First-principles data

Gd3CmZr4O14 (R-3m) | HSE06 | computed least direct gap: 4.45 eV | computed band gap with spin-orbit coupling: 3.77 eV
C13H10FNO (P2_1) | HSE06 | computed least direct gap: 3.77 eV | computed band gap with spin-orbit coupling: 3.60 eV
Zn3BeS4 (I-42m) | GW (G0W0@r²SCAN) | computed least direct gap: 4.42 eV | quasiparticle weight at valence top: 0.79 | quasiparticle weight at conduction bottom: 0.81 | computed band gap with spin-orbit coupling: 4.40 eV | computed least direct gap with spin-orbit coupling: 4.40 eV
Na2NiF5 (C2/c) | HSE06 | computed least direct gap: 3.77 eV
Ba3Np2O7 (I4/mmm) | r2SCAN | computed least direct gap: 1.43 eV | computed band gap with spin-orbit coupling: 1.05 eV
Li2NiGaO4 (P2/m) | HSE06 | computed least direct gap: 2.23 eV
K2LiVO4 (Cmc2_1) | HSE06 | computed least direct gap: 5.63 eV | computed band gap with spin-orbit coupling: 5.60 eV
Ni2Pd3O8 (C2/m) | HSE06 | computed least direct gap: 2.53 eV